Computed values

(111) face of TiN with a full O adlayer, one-third H-capped, occupying the positions of the missing next N layer, N atom (bonded to 2 H and 2 C) of intact adsorbed HNMe2, coverage 1.08 per nm²; RPBE ΔSCF on r2SCAN+rVV10 geometries (remark: not checked against measurements; an idealized termination; at best metastable, as a reacted form is lower; the hole is probably overscreened in this small cell); core-level N 1s binding-energy shift (relative to N bonded to H and 2 C in gaseous HNMe2, after adding the adsorbate-free surface's work function) 0.15 eV